Computed values

Task: estimate the LAK on r2SCAN geometries result for an O atom (bonded to 2 In and 1 Zn; 3.17 Å from the defect) at interstitial H (charge -1; as H on metal; nearest metals In at 1.7 Å, Zn at 3.2 Å, Ga at 3.4 Å, Ga at 3.7 Å and Zn at 3.8 Å) in reduced-density amorphous InGaZnO$_4$ (ρ = 4.75 g cm⁻³) (remark: such values missed their lab check; a learned potential made the glass; usually not the lowest form at this charge).
Answer: C_Q (e²qQ/h) of ¹⁷O 4.59 MHz